Simulation summary

tetragonal Si3Ge (110) [diamond structure (100)] on hexagonal ZnO (11-20) | r2SCAN+rVV10 | work of separation: 2.71 J/m² | shortest distance across: 1.63 Å | interface dipole: -0.04 eV
InSe (0001) [P63/mmc] with a hexagonal Hf5Ge3 (0001) overlayer | r2SCAN+rVV10 with HSE06 band edges (remark: this method failed a lab check: a barrier's change between two metals on one substrate) | electron barrier: 0.49 eV | hole barrier: 0.64 eV
R-3m Bi(01-12) on P63mc AlN(10-10) | r2SCAN+rVV10 (remark: this method failed a lab check: work of separation) | work of separation: 0.85 J/m²
P4132 Ta3Al2C(110) on P21/c HfO2(10-1) | r2SCAN+rVV10 with HSE06 band edges (remark: this method failed a lab check: a barrier's change between two metals on one substrate) | electron barrier: 1.79 eV | hole barrier: 3.87 eV
orthorhombic CuSe2 (010) on rhombohedral IrF3 (10-14) | r2SCAN+rVV10 (remark: this method failed a lab check: work of separation) | work of separation: 2.03 J/m²
cubic LuPd (100) on TiO2 (112) [I41/amd] | r2SCAN+rVV10 | shortest distance across: 2.11 Å | interface dipole: -1.75 eV
cubic TiN (100) on tetragonal Nb21S8 (110) | r2SCAN+rVV10 | work of separation: 2.40 J/m² | shortest distance across: 2.09 Å | contact potential: -0.84 eV
Pnma TiSi(001) on C2/m In2Si2O7(110) | r2SCAN+rVV10 with HSE06 band edges (remark: this method failed a lab check: a barrier's change between two metals on one substrate) | electron barrier: 0.54 eV | hole barrier: 4.23 eV
interface between TiN (001) and Sr-terminated SrHfO3 (010) | r2SCAN+rVV10 | spacing: 2.32 Å
cubic C (111) with a body-centered cubic V (100) overlayer | r2SCAN+rVV10 with HSE06 band edges (remark: this method failed a lab check: a barrier's change between two metals on one substrate) | electron barrier: 3.67 eV | hole barrier: 1.63 eV
monoclinic La2Si2O7 (011) on cubic MgS (100) | r2SCAN+rVV10 | work of separation: 0.61 J/m² | shortest distance across: 2.01 Å | interface dipole: -2.18 eV
cubic AlP (110) covered by cubic ZnSe (110) | r2SCAN+rVV10 with HSE06 band edges (remark: this method missed its lab check) | conduction offset (film less substrate): 0.11 eV